{"compound": "Sn2GeSi", "space_group": "C2", "system": "-1.2% uniaxial strain along [100]", "method": "DFT (PBEsol)", "V/N [Å3/atom]": 27.2}